Simulation summary

1. WSSe, sheet, +1.2% biaxial strain in its plane: WC energy difference ΔE with respect to the unstrained lattice 4.198 meV/atom, mean in-plane stress (σ_xx + σ_yy)/2 (negative in compression) 1.917 N/m
2. Ga6P2AsSb3 (Pmm2): r²SCAN polycrystalline shear wave velocity 2.856 km/s, θ_D from the mean sound velocity 323.4 K
3. RuNiCl6, two-dimensional (2D) nanosheet, strained +0.5% along both in-plane axes: PBEsol (remark: without LO-TO splitting) highest Γ-point phonon frequency 330 cm⁻¹
4. Pb2SbBr (P4/mmm): PBE calculated VBM–CBM gap 0.00 eV